{"formula": "ordered Mg₀.₂₅Zn₀.₇₅Se", "sg": "P-43m, cubic", "case": "point defect Ir_Zn, an ordered alloy", "xc": "DFT-HSE06", "d_NN(Ir–Se) at q = +2 [Å]": 2.38, "off-center displacement of Ir (charge state +2) [Å]": 0.02, "d_NN(Ir–Se) at q = +1 [Å]": 2.43, "off-center displacement of Ir (charge state +1) [Å]": 0.02, "d_NN(Ir–Se) at q = 0 [Å]": 2.47, "off-center displacement of Ir (charge state 0) [Å]": 0.00}